* interstitial O near the interface of orthorhombic HfO2(100) on amorphous SiO2, 4.8 Å into the amorphous SiO2 from interface 1, bonded to 2 Si at charge 0, bonded to 2 Si at charge -2: HSE06 (remark: one site in one model; the defect moves or rebonds away from this site; its depth differs with its charge; this method missed its lab check) isotropic hyperfine coupling constant A_iso of the 17O nucleus with the most spin density, charge state -1 -45.9 MHz
* oxygen interstitial close to the amorphous SiO2/amorphous InGaZnO4 interface, 1.2 Å into the amorphous InGaZnO4 from interface 1, bonded to 1 In + 1 O at charge +2, bonded to 2 Ga + 1 In at charge -2: HSE06 (remark: one site in one model; this method missed its lab check) isotropic hyperfine coupling constant A_iso of the 17O nucleus with the most spin density, charge state +2 -43.3 MHz